Task: estimate the OFR2 result for La3RuZn2 [P4/mmm] (-0.8% biaxial strain in the (001) plane).
Answer: mean atomic volume 24.1 Å³ per atom